crystal	method	remark	result
amorphous Ge47Sb14Te31Se8	r2SCAN+rVV10	a learned potential made the glass	mass density (ρ) 5.494 g/cm3; modulus of elasticity 34.7 GPa; ⟨CN⟩ 3.11; mean nearest-neighbour bond distance 2.641 Å; formation energy E_f 0.0603 eV per atom
amorphous yttrium barium oxide (Ba/(Y+Ba) = 0.3)	r2SCAN+rVV10	a learned potential made the glass	mass density (ρ) 5.186 g/cm3; modulus of elasticity 80.2 GPa; mean cationic coordination number ⟨CN⟩ 5.91; mean nearest-neighbour bond distance 2.415 Å; formation energy E_f -3.54 eV per atom
amorphous silicon lanthanum hafnium oxide (La/(Si+La+Hf) = 0.3, Hf/(Si+La+Hf) = 0.2)	r2SCAN+rVV10	a learned potential made the glass	mass density (ρ) 5.002 g/cm3; modulus of elasticity 87.5 GPa; mean cationic coordination number ⟨CN⟩ 5.37; mean nearest-neighbour bond distance 2.090 Å; formation energy E_f -3.38 eV per atom
a-Te-Ge-Sb (35 at.% Ge and 16 at.% Sb, balance Te)	r2SCAN+rVV10	a learned potential made the glass	mass density (ρ) 5.690 g/cm3; modulus of elasticity 28.2 GPa; ⟨CN⟩ 2.91; mean nearest-neighbour bond distance 2.758 Å; formation energy E_f 0.0577 eV per atom
a-Te-Se-As-Sb (24 at.% Se, 13 at.% As and 10 at.% Sb, balance Te)	r2SCAN+rVV10	a learned potential made the glass	mass density (ρ) 5.412 g/cm3; modulus of elasticity 18.2 GPa; ⟨CN⟩ 2.40; mean nearest-neighbour bond distance 2.704 Å; formation energy E_f 0.0350 eV per atom
amorphous gallium hafnium titanium tellurium oxide (Ga/(Ga+Hf+Ti+Te) = 0.19, Hf/(Ga+Hf+Ti+Te) = 0.18, Ti/(Ga+Hf+Ti+Te) = 0.05)	r2SCAN+rVV10	a learned potential made the glass	mass density (ρ) 5.905 g/cm3; modulus of elasticity 61.6 GPa; mean cationic coordination number ⟨CN⟩ 4.54; mean nearest-neighbour bond distance 1.974 Å; formation energy E_f -1.84 eV per atom
amorphous lanthanum zirconium oxide (Zr/(La+Zr) = 0.43)	r2SCAN+rVV10	a learned potential made the glass	mass density (ρ) 5.857 g/cm3; modulus of elasticity 99.6 GPa; mean cationic coordination number ⟨CN⟩ 6.47; mean nearest-neighbour bond distance 2.333 Å; formation energy E_f -3.71 eV per atom
amorphous Si80Al20 oxynitride with 44% N	r2SCAN+rVV10	a learned potential made the glass	mass density (ρ) 2.831 g/cm3; modulus of elasticity 160 GPa; mean cationic coordination number ⟨CN⟩ 4.04; mean nearest-neighbour bond distance 1.716 Å; formation energy E_f -2.08 eV per atom
amorphous lanthanum zirconium hafnium silicon oxide (Zr/(La+Zr+Hf+Si) = 0.3, Hf/(La+Zr+Hf+Si) = 0.15, Si/(La+Zr+Hf+Si) = 0.08)	r2SCAN+rVV10	a learned potential made the glass	mass density (ρ) 6.335 g/cm3; modulus of elasticity 109 GPa; mean cationic coordination number ⟨CN⟩ 6.55; mean nearest-neighbour bond distance 2.300 Å; formation energy E_f -3.70 eV per atom
a-Te-Sb-Si (22 at.% Sb and 16 at.% Si, balance Te)	r2SCAN+rVV10	a learned potential made the glass	mass density (ρ) 5.138 g/cm3; modulus of elasticity 17.8 GPa; ⟨CN⟩ 2.63; mean nearest-neighbour bond distance 2.714 Å; formation energy E_f 0.00895 eV per atom
a-Se-Ge-As-Si (14 at.% Ge, 11 at.% As and 10 at.% Si, balance Se)	a learned potential	-	mass density (ρ) 3.735 g/cm3; number density of atoms 31.00 atoms/nm³; ⟨r⟩ 2.598
amorphous hafnium zirconium tantalum lanthanum oxide (Zr/(Hf+Zr+Ta+La) = 0.3, Ta/(Hf+Zr+Ta+La) = 0.28, La/(Hf+Zr+Ta+La) = 0.12)	r2SCAN+rVV10	a learned potential made the glass	mass density (ρ) 7.335 g/cm3; modulus of elasticity 111 GPa; mean cationic coordination number ⟨CN⟩ 6.29; mean nearest-neighbour bond distance 2.132 Å; formation energy E_f -3.50 eV per atom
amorphous indium germanium tin gallium oxide (Ge/(In+Ge+Sn+Ga) = 0.3, Sn/(In+Ge+Sn+Ga) = 0.14, Ga/(In+Ge+Sn+Ga) = 0.13)	r2SCAN+rVV10	a learned potential made the glass	mass density (ρ) 6.010 g/cm3; modulus of elasticity 105 GPa; mean cationic coordination number ⟨CN⟩ 5.24; mean nearest-neighbour bond distance 2.021 Å; formation energy E_f -1.80 eV per atom
amorphous hafnium lanthanum zirconium oxide (Hf₀.₇₇La₀.₁₅Zr₀.₀₈O₁.₉₂₅)	r2SCAN+rVV10	a learned potential made the glass	mass density (ρ) 8.496 g/cm3; modulus of elasticity 130 GPa; mean cationic coordination number ⟨CN⟩ 6.49; mean nearest-neighbour bond distance 2.175 Å; formation energy E_f -3.75 eV per atom
amorphous indium germanium zinc aluminum oxide (Ge/(In+Ge+Zn+Al) = 0.22, Zn/(In+Ge+Zn+Al) = 0.13, Al/(In+Ge+Zn+Al) = 0.12)	r2SCAN+rVV10	a learned potential made the glass	mass density (ρ) 5.732 g/cm3; modulus of elasticity 99.8 GPa; mean cationic coordination number ⟨CN⟩ 5.07; mean nearest-neighbour bond distance 2.029 Å; formation energy E_f -1.91 eV per atom
a-ZrHfAlON (14.1 at.% Zr, 13.8 at.% Hf, 7.4 at.% Al, 60.1 at.% O and 4.5 at.% N)	r2SCAN+rVV10	a learned potential made the glass	mass density (ρ) 6.831 g/cm3; modulus of elasticity 140 GPa; mean cationic coordination number ⟨CN⟩ 6.07; mean nearest-neighbour bond distance 2.084 Å; formation energy E_f -3.44 eV per atom
amorphous Ga19Ge17Se64	r2SCAN+rVV10	a learned potential made the glass	mass density (ρ) 4.461 g/cm3; modulus of elasticity 23.8 GPa; ⟨CN⟩ 2.89; mean nearest-neighbour bond distance 2.406 Å; formation energy E_f -0.370 eV per atom
a-SiCaON (22.2 at.% Si, 21.3 at.% Ca, 37.8 at.% O and 18.6 at.% N)	r2SCAN+rVV10	a learned potential made the glass	mass density (ρ) 2.908 g/cm3; modulus of elasticity 103 GPa; mean cationic coordination number ⟨CN⟩ 5.01; mean nearest-neighbour bond distance 2.116 Å; formation energy E_f -2.56 eV per atom
a-S-Si (46 at.% Si, balance S)	r2SCAN+rVV10	a learned potential made the glass	mass density (ρ) 1.900 g/cm3; modulus of elasticity 27.0 GPa; ⟨CN⟩ 2.92; mean nearest-neighbour bond distance 2.200 Å; formation energy E_f -0.453 eV per atom
a-SiBAlON (29.9 at.% Si, 4.4 at.% B, 2.6 at.% Al, 48.6 at.% O and 14.5 at.% N)	r2SCAN+rVV10	a learned potential made the glass	mass density (ρ) 2.416 g/cm3; modulus of elasticity 101 GPa; mean cationic coordination number ⟨CN⟩ 3.86; mean nearest-neighbour bond distance 1.639 Å; formation energy E_f -2.41 eV per atom
amorphous lanthanum hafnium oxide (La₀.₈₂Hf₀.₁₈O₁.₅₉)	r2SCAN+rVV10	a learned potential made the glass	mass density (ρ) 6.755 g/cm3; modulus of elasticity 86.2 GPa; mean cationic coordination number ⟨CN⟩ 6.41; mean nearest-neighbour bond distance 2.398 Å; formation energy E_f -3.71 eV per atom
a-Ge-Te-Se (38.4 at.% Te and 21.6 at.% Se, balance Ge)	a learned potential	-	mass density (ρ) 4.982 g/cm3; number density of atoms 31.55 atoms/nm³; ⟨r⟩ 2.87
amorphous tin silicon indium oxide (Si/(Sn+Si+In) = 0.25, In/(Sn+Si+In) = 0.1)	r2SCAN+rVV10	a learned potential made the glass	mass density (ρ) 5.572 g/cm3; modulus of elasticity 108 GPa; mean cationic coordination number ⟨CN⟩ 5.34; mean nearest-neighbour bond distance 1.991 Å; formation energy E_f -2.01 eV per atom
amorphous tantalum yttrium hafnium oxide (Y/(Ta+Y+Hf) = 0.34, Hf/(Ta+Y+Hf) = 0.25)	r2SCAN+rVV10	a learned potential made the glass	mass density (ρ) 7.514 g/cm3; modulus of elasticity 107 GPa; mean cationic coordination number ⟨CN⟩ 6.22; mean nearest-neighbour bond distance 2.128 Å; formation energy E_f -3.49 eV per atom